Simulation summary

* Zn3MoN4 (P63mc): HSE ΔE_f -0.22 eV/atom
* La3BiO6 (Ia-3): HSE ΔE_f -2.90 eV/atom
* CaLaCoNiAl4 (P21/m): r²SCAN ΔE_f -0.47 eV/atom
* SnVO4 (Cmmm): r2SCAN+rVV10 ΔE_f -2.28 eV/atom
* LiZn2PCl2 (I-4m2): HSE ΔE_f -1.08 eV/atom
* GeSi4H2 (P3m1): r2SCAN+D4 ΔE_f 0.04 eV/atom
* VSbO5 (Pnma): r2SCAN+U+rVV10 ΔE_f -1.92 eV/atom
* ordered Sn0.25Ge0.75O2 (P-421m): r²SCAN ΔE_f -1.80 eV/atom
* Zr2Fe2GeSi (Pmma): r²SCAN ΔE_f -0.66 eV/atom
* Ta2NiOs2Rh (Pmma): GGA-PBEsol ΔE_f -0.33 eV/atom
* ScTi3Sn7SbO16 (C2/m): r²SCAN ΔE_f -2.22 eV/atom
* HfPt5Be (P4/mmm): r²SCAN ΔE_f -0.89 eV/atom
* Li4MgAs2 (R-3m): HSE06+D3 ΔE_f -0.85 eV/atom
* HgOS (Ama2): r2SCAN+rVV10 ΔE_f -0.76 eV/atom
* La4CuGaAs2F2 (P-6m2): r²SCAN ΔE_f -2.07 eV/atom
* In4Nb7Mo5O24 (Pm): r²SCAN ΔE_f -2.18 eV/atom